First-principles data

At the ωB97M-V/C-PCM//B3LYP-D4 level, aqueous Ti-O scission with H3PO4 as the etching species (Ti(OH)2F-OTi(OH)3 cluster for TiO2) (3 further explicit waters, etchant at 1 mol/L, a path on which the metal first binds the new group) (remark: this method missed its lab check; rough, as its top isn't a saddle; the metal has fewer neighbors than in many solids, so may react far more easily than its film; the metal may hold too few waters; ωB97M-V's barriers on metals are below measured ones; forms with a further bridge, which can be much lower, were left out) shows a Δ‡G at 25 °C (greatest increase from the reactants or any preceding local minimum, counting those off the path) of 61.5 kJ/mol and a base-10 logarithm of the per-bond Eyring rate in s⁻¹ at 25 °C and an etchant concentration of 1 mol L⁻¹ of 2.0. At the ωB97M-V/SMD//B3LYP-D4 level, Si cluster model SiH2(SiH3)-H undergoing Si-H oxidation by aqueous HO2⁻ (3 further explicit waters, etchant at 1 mol/L, multistep oxidation) (remark: this method missed its lab check) shows an effective activation Gibbs energy at 25 °C (maximum rise above the lowest preceding minimum, reactants included) of 84.6 kJ/mol, a base-10 logarithm of the per-bond Eyring rate in s⁻¹ at 25 °C and an etchant concentration of 1 mol L⁻¹ of -2.0 and a base-10 logarithm of the second-order rate constant per bond in L/(mol·s) from the Eyring equation at 25 °C and infinite dilution of -2.0.